{"formula": "wurtzite aluminium nitride", "case": "H_i-Ca_Al pair, μ_tot(q = -1) = 1 μB, μ_tot(q = -2) = 0 μB", "xc": "DD-r2SCAN", "remark": "one charge is never the lowest (negative U); the pair isn't bound at some charges; such values missed their lab check", "photon energy of vertical emission on electron capture at charge -1, if radiative [eV]": 1.86, "optical ionization energy (vertical) for electron detrapping from charge -2 [eV]": 4.55, "vertical emission energy for radiative hole capture at charge state -2 [eV]": 2.10, "E_opt (vertical), hole photoionization to the valence band from charge -1 [eV]": 4.79}
{"formula": "monoclinic hafnium(IV) oxide", "case": "Li_i-Ti_Hf pair, μ_tot(q = +1) = 0 μB, μ_tot(q = 0) = 1 μB", "xc": "HSE", "remark": "such energies were too low in their lab check", "photon energy of vertical emission on electron capture at charge +1, if radiative [eV]": 1.24, "optical ionization energy (vertical) for electron detrapping from charge 0 [eV]": 3.37}
{"formula": "sapphire (aluminum(III) oxide)", "case": "Vac_O-F_O pair, spin-polarized, total moment 0 μB at charge state +3 and 1 μB at charge state +2, not the lowest-energy structure but a metastable one at charge state +3", "xc": "HISS", "remark": "the pair isn't bound at some charges; such values missed their lab check", "photon energy of vertical emission on electron capture at charge +3, if radiative [eV]": 4.03, "optical ionization energy (vertical) for electron detrapping from charge +2 [eV]": 7.37, "vertical emission energy for radiative hole capture at charge state +2 [eV]": 2.08, "E_opt (vertical), hole photoionization to the valence band from charge +3 [eV]": 5.42}
{"formula": "beta-Ga2O3", "sg": "C2/m", "case": "Zr on Ga's site next to a vacancy of Ga, on the Ga site with 4 O neighbours at a mean 1.84 Å and the Ga site with 4 O neighbours at a mean 1.84 Å, net spin 2 μB at charge 0 and 1 μB at charge -1", "xc": "DD-r2SCAN", "remark": "it has rearranged away from the named sites; one charge is never the lowest (negative U); such values missed their lab check", "photon energy of vertical emission on electron capture at charge 0, if radiative [eV]": 1.40, "optical ionization energy (vertical) for electron detrapping from charge -1 [eV]": 4.18}
{"formula": "wurtzite ZnO", "sg": "P63mc", "case": "Bi on Zn's site, net spin 1 μB at charge +2 and 0 μB at charge +1", "xc": "HSE", "remark": "such energies were too low in their lab check", "photon energy of vertical emission on electron capture at charge +2, if radiative [eV]": 1.42, "E_opt (vertical), hole photoionization to the valence band from charge +2 [eV]": 1.12}
{"formula": "germanium-I", "case": "O_i-N_Ge pair, μ_tot(q = 0) = 1 μB, μ_tot(q = -1) = 0 μB", "xc": "HSE", "remark": "such energies were too low in their lab check", "photon energy of vertical emission on electron capture at charge 0, if radiative [eV]": 0.13, "E_opt (vertical), hole photoionization to the valence band from charge 0 [eV]": 0.66}
{"formula": "3C-carborundum", "sg": "F-43m", "case": "N_i defect, μ_tot(q = +1) = 0 μB, μ_tot(q = 0) = 1 μB", "xc": "HISS", "remark": "the spin is unsure; such values missed their lab check", "photon energy of vertical emission on electron capture at charge +1, if radiative [eV]": 0.95, "optical ionization energy (vertical) for electron detrapping from charge 0 [eV]": 1.96, "vertical emission energy for radiative hole capture at charge state 0 [eV]": 0.79, "E_opt (vertical), hole photoionization to the valence band from charge +1 [eV]": 1.80}
{"formula": "antiferrodistortive strontium titanium trioxide", "case": "Al_Ti defect, μ_tot(q = +1) = 2 μB, μ_tot(q = 0) = 1 μB", "xc": "HISS", "remark": "one charge is never the lowest (negative U); depends on the cell's size; may include a distortion of the host itself; such values missed their lab check", "photon energy of vertical emission on electron capture at charge +1, if radiative [eV]": 1.84, "E_opt (vertical), hole photoionization to the valence band from charge +1 [eV]": 2.21}